Crystal & Space group & Method & Remark & Enthalpy of mixing ΔH$_{mix}$ from the P-3m1 end members LiRhS$_2$ and CuRhS$_2$ [meV per atom] \\
\hline
Rh$_3$Cu$_2$LiS$_6$ & R-3, no. 148 & PET-OMat-S (machine-learned potential) & doubtful: the cell and its end members may not have kept one structure & 0.391 \\